Crystal; Space group; System; Method; Remark; ΔEf [eV]
CdZnI4; P-4m2; neutral Zn vacancy, 24-atom cell, from the pure elements; HSE06+D3(BJ); doubtful: it includes the strain energy of another functional's geometry; 3.27
MgNbPd6; P4/mmm; neutral Pd vacancy (next to 4 Mg and 8 Pd), 32-atom cell, from the pure elements; r2SCAN+SOC; doubtful: it includes the strain energy of another functional's geometry; 1.70
SrAu3Ge; C2/m, no. 12; neutral point defect Sr_i, 30-atom cell, from the pure elements; DFT-PBEsol; -; 0.15
HfTaNbN3; P3m1; neutral Hf vacancy (site 2 of 2), 48-atom cell, from the pure elements; DFT-HSE06; doubtful: it includes the strain energy of another functional's geometry; 1.41